{"formula": "F-43m ZnSe(110) on I-42d MgGeP2(101), fit 2", "xc": "r²SCAN+rVV10 with HSE06 band edges", "valence-band edge of ZnSe above that of MgGeP₂ [eV]": -0.207, "conduction-band edge of ZnSe above that of MgGeP₂ [eV]": 0.0493}
{"formula": "GaSb(111)A [F-43m]/MoS₂(0001) [R3m] heterointerface", "xc": "r²SCAN+rVV10 with HSE06 band edges", "valence-band edge of GaSb above that of MoS₂ [eV]": 1.03, "conduction-band edge of GaSb above that of MoS₂ [eV]": 0.237}
{"formula": "film of NbRu(101) [P4/mmm] on Ta₂Se(001) [P4/nmm]", "xc": "r²SCAN+rVV10", "work of interfacial separation [J/m2]": 1.50, "shortest nearest-neighbour distance across the interface [Å]": 2.55, "work function difference (NbRu minus Ta₂Se) [eV]": 0.779}
{"formula": "CuAlS₂(101) [I-42d]/SrTiO₃(110) [Pm-3m] heterointerface", "xc": "r²SCAN+rVV10 with HSE06 band edges", "valence-band edge of CuAlS₂ above that of SrTiO₃ [eV]": 2.44, "conduction-band edge of CuAlS₂ above that of SrTiO₃ [eV]": 2.24}